DFT results

PbSnO₃ (R3c) by r2SCAN+rVV10 with PBEsol's Born charges and ε∞ (remark: not checked against measurements; the cell is polar, so this may be a frozen ferroelectric's response) -> total (electronic + ionic) dielectric constant (at 0 K) 65.9
Ca₃Hf₂O₇ (Cmc2₁) by LDA (remark: not checked against measurements) -> total (electronic + ionic) dielectric constant (at 0 K) 20.7
SrZrO3 (Pnma) by LDA -> total (electronic + ionic) dielectric constant (at 0 K) 32.8
rock salt SrO by PBEsol (remark: this method missed its lab check) -> total (electronic + ionic) dielectric constant (at 0 K) 19.7
B1 BaO by PBEsol (remark: this method missed its lab check; the soft mode is very sensitive to the pseudopotentials) -> total (electronic + ionic) dielectric constant (at 0 K) 109.0
PrScO3 (Pnma) by PBEsol -> total (electronic + ionic) dielectric constant (at 0 K) 25.3
Ca₂ZrO₄ (Pbca) by LDA -> total (electronic + ionic) dielectric constant (at 0 K) 20.1
Ruddlesden–Popper Ba₃Sn₂O₇ by PBEsol -> total (electronic + ionic) dielectric constant (at 0 K) 20.0
Ba₄Zr₃O₁₀ (I4/mmm) by r2SCAN+rVV10 with PBEsol's Born charges and ε∞ -> total (electronic + ionic) dielectric constant (at 0 K) 39.0
CdHfO3 (R3c) by r2SCAN+rVV10 with PBEsol's Born charges and ε∞ (remark: not checked against measurements) -> total (electronic + ionic) dielectric constant (at 0 K) 24.4
Sr₂HfO₄ (P4₂/ncm) by r2SCAN+rVV10 with PBEsol's Born charges and ε∞ -> total (electronic + ionic) dielectric constant (at 0 K) 19.5
Ba₄Sn₃O₁₀ (I4/mmm) by r2SCAN+rVV10 with PBEsol's Born charges and ε∞ -> total (electronic + ionic) dielectric constant (at 0 K) 17.3